Computed values

compound & space group & functional & volume [Å³ per atom] \\
\hline
Hf6PtAl2 & P-62m & r²SCAN & 20.1 \\
C$_{11}$H$_{14}$Cl$_{3}$NO$_{6}$ & P2$_{1}$, #4 & r2SCAN+rVV10 & 10.1 \\
NaKCsF$_{3}$ & P2$_{1}$/m, #11 & r²SCAN & 19.1 \\
ZnPd$_{9}$Sc$_{2}$ & P4/mmm, #123 & r²SCAN & 15.3 \\